* reaction Ru(CH3)Cp(CO)2* → Ru(CH2)Cp(CO)2* + H* on Ru(0001) precovered with 10.1 O per nm², 1.59 nm² of surface per periodic cell: r²SCAN+rVV10//rev-vdW-DF2 (remark: the same calculation in rev-vdW-DF2 missed its lab check on clean surfaces' barriers; the clean surface was searched harder than the layer; it binds differently on the clean surface) coverage-induced shift of the transition-state energy from its clean-surface value, both relative to the gas phase 3.09 eV
* surface reaction H2O2_ads → OOH_ads + H_ads on Mo(110) with 1.7 × 10¹⁴ cm⁻² of preadsorbed C6H6, 1.75 nm² of surface per periodic cell: RPBE//rev-vdW-DF2 (remark: only an estimate, as no saddle converged; a reactant or product has no intact minimum; the clean surface's cell may differ in width; the clean surface's value is doubtful) coverage-induced shift of the transition-state energy from its clean-surface value, both relative to the gas phase 0.42 eV